Simulation summary

rev-vdW-DF2//r²SCAN+rVV10 gives the reaction 1/2 H2(g) → H(surface) on platinum (111) surface, bare before adsorption, with 15.0 × 10¹⁴ H atoms/cm² adsorbed (surface area of 0.80 nm² per cell) (remark: r2SCAN+rVV10 missed its lab check; a rebuilt layer, which a real surface needn't reach; r2SCAN+rVV10's magnetism here may be an artefact) a mean reaction energy (from zero up to this coverage) of -0.39 eV and a mean reaction energy (from 11.2 per nm² up to this coverage) of -0.34 eV. HSE06//r²SCAN+rVV10 gives the reaction OH(surface) + HF(g) → F(surface) + H2O(g) on hydroxylated monoclinic ZrO2 (-111) slab, 4.5 bridging OH per nm², 3.0 OH per nm² replaced by F (surface area of 1.33 nm² per cell) (remark: not checked against measurements) a mean reaction energy (from zero up to this coverage) of -0.54 eV and a mean reaction energy (from 1.5 per nm² up to this coverage) of -0.51 eV. (RPA+rSE)@PBEsol//r²SCAN+rVV10 gives the reaction HF(g) → HF(surface, split or whole) on rearranged form of bare monoclinic HfO2(001), after adsorbing 0.9 HF per nm² (1.05 nm² cell) (remark: not checked against measurements; rSE may overbind here) a mean reaction energy (from zero up to this coverage) of -2.80 eV. r²SCAN+rVV10 gives the reaction Cl(g) → Cl(surface) on rearranged form of bare C54-TiSi2(001), after adsorbing 3.8 Cl per nm² (1.57 nm² cell) (remark: not checked against measurements; a rebuilt layer, which a real surface needn't reach) a mean reaction energy (from zero up to this coverage) of -4.10 eV. rev-vdW-DF2//r²SCAN+rVV10 predicts that the reaction S(g) → S(surface) on ruthenium (0001) surface, bare before adsorption, with 5.3 × 10¹⁴ S atoms/cm² adsorbed (surface area of 0.76 nm² per cell) (remark: r2SCAN+rVV10 missed its lab check) has a mean reaction energy (from zero up to this coverage) of -5.78 eV. RPBE//r²SCAN+rVV10 predicts that the reaction 1/2 O2(g) → O(surface) on tungsten (110) surface, bare before adsorption, with 7.1 × 10¹⁴ O atoms/cm² adsorbed (surface area of 0.85 nm² per cell) (remark: r2SCAN+rVV10 missed its lab check) has a mean reaction energy (from zero up to this coverage) of -3.82 eV and a mean reaction energy (from 4.7 per nm² up to this coverage) of -3.79 eV. RPBE//r²SCAN+rVV10 predicts that the reaction I(g) → I(surface) on iridium (111) surface, bare before adsorption, with 5.2 × 10¹⁴ I atoms/cm² adsorbed (surface area of 0.76 nm² per cell) (remark: r2SCAN+rVV10 missed its lab check) has a mean reaction energy (from zero up to this coverage) of -2.15 eV. r²SCAN+rVV10 gives the reaction HF(g) → HF(surface, split or whole) on rearranged surface-fluorinated wz-ZnO(10-10) slab bearing F, with HF adsorbed at an areal density of 6.0 nm⁻² (surface area of 1.34 nm² per cell) (remark: not checked against measurements; a rebuilt layer, which a real surface needn't reach) a mean reaction energy (from zero up to this coverage) of -1.46 eV and a mean reaction energy (from 4.5 per nm² up to this coverage) of -1.89 eV.